DFT results

r²SCAN+rVV10 predicts that a W substitutional on Ti (WTi) in TiTa2Nb5C4 [P3m1, trigonal] (1 out of 4) has a mean density of states in a window of roughly ±0.4 eV centred on EF of 0.410 states/eV per atom.
HSE06 hybrid DFT gives the (110) facet of Sr4PbS5 [I4/m, tetragonal] (20.0 Å thin film) a mean distance to the closest neighbouring atom of 2.923 angstrom, a slab thickness between the outermost nuclei of 18.87 angstrom and a smallest interatomic separation of 2.811 angstrom.